With r2SCAN, we obtain for U4Tc7Si6 (#229) a magnetic polarization J of 0.12 T and a DOS spin polarization at EF of 20 %.
With r2SCAN+rVV10, we obtain for Ta3Te2S4 (#156) a magnetic polarization J of 0.026 T and a DOS spin polarization at EF of -55 %.
With r2SCAN+U, we obtain for CoPtF6 (#148) a magnetic polarization J of 0.35 T.
Calculations on Rb3Ce3InS8 (R-3m) with r2SCAN+rVV10 yield a magnetic polarization J of 0.017 T and a DOS spin polarization at EF of 33 %.
Calculations on Ce3NCl3 (#11) with r2SCAN yield a magnetic polarization J of 0.24 T and a DOS spin polarization at EF of 88 %.
With r2SCAN+U, we obtain for MgV3O(PO4)3 (#11) a magnetic polarization J of 0.10 T.
Calculations on NiCo2IrSe8 (#10) with r2SCAN yield a magnetic polarization J of 0.063 T and a DOS spin polarization at EF of 54 %.
With r2SCAN+U+rVV10, we obtain for TlTi2Br6 (#12) a magnetic polarization J of 0.12 T.
With r2SCAN, we obtain for Ra2YbNbO6 (#225) a magnetic polarization J of 0.076 T.
Calculations on HfVMn2 (#225) with r2SCAN yield a magnetic polarization J of 0.51 T and a DOS spin polarization at EF of -42 %.
Calculations on Nb2CrB2 (P4/mbm) with r2SCAN yield a magnetic polarization J of 0.033 T and a DOS spin polarization at EF of -35 %.
With r2SCAN, we obtain for ordered Sr0.375Ca0.625 (#65) a magnetic polarization J of 0.022 T and a DOS spin polarization at EF of -7 %.
Calculations on CaLa7Mn8O24 (#221) with r2SCAN+U yield a magnetic polarization J of 0.77 T and a DOS spin polarization at EF of 100 %.
With r2SCAN+U, we obtain for Tl3UF7 (#8) a magnetic polarization J of 0.10 T.
Calculations on AmMoO6 (#14) with r2SCAN yield a magnetic polarization J of 0.13 T.
With r2SCAN, we obtain for LaBiRu2O7 (Imma) a magnetic polarization J of 0.003 T and a DOS spin polarization at EF of -1 %.
Calculations on HfMnGe (#189) with r2SCAN yield a magnetic polarization J of 0.66 T and a DOS spin polarization at EF of -2 %.
With r2SCAN, we obtain for Cs2RhCl2F4 (#139) a magnetic polarization J of 0.056 T.
Calculations on Mg3VH7 (#194) with r2SCAN yield a magnetic polarization J of 0.22 T and a DOS spin polarization at EF of -100 %.
Calculations on K2PuF6 (Immm) with r2SCAN+U yield a magnetic polarization J of 0.31 T.
Calculations on In3CrCl6 (#167) with r2SCAN+U+rVV10 yield a magnetic polarization J of 0.13 T.
With r2SCAN, we obtain for La2Co2Ge2N (#12) a magnetic polarization J of 0.22 T and a DOS spin polarization at EF of 19 %.
Calculations on Fe5Al2 (#166) with r2SCAN yield a magnetic polarization J of 1.66 T and a DOS spin polarization at EF of -53 %.
Calculations on Ba2EuReO6 (#225) with r2SCAN yield a magnetic polarization J of 0.61 T and a DOS spin polarization at EF of 100 %.
Calculations on La6SnGe2 (Immm) with r2SCAN yield a magnetic polarization J of 0.097 T and a DOS spin polarization at EF of 22 %.
Calculations on Na2TlCaF8 (Pmmm) with r2SCAN yield a magnetic polarization J of 0.074 T and a DOS spin polarization at EF of -100 %.
With r2SCAN, we obtain for TlV3S5 (#12) a magnetic polarization J of 0.13 T and a DOS spin polarization at EF of 99 %.
With r2SCAN, we obtain for CoCr2Te4 (#12) a magnetic polarization J of 0.53 T and a DOS spin polarization at EF of 23 %.
Calculations on Fe3B2 (#71) with r2SCAN yield a magnetic polarization J of 1.80 T and a DOS spin polarization at EF of -40 %.
With r2SCAN, we obtain for V4Cr2Ga3N3 (#15) a magnetic polarization J of 0.22 T and a DOS spin polarization at EF of -26 %.
With r2SCAN+U, we obtain for BiMnOsO6 (#102) a magnetic polarization J of 0.10 T and a DOS spin polarization at EF of 97 %.
Calculations on Co3InN (#221) with r2SCAN yield a magnetic polarization J of 0.69 T and a DOS spin polarization at EF of -51 %.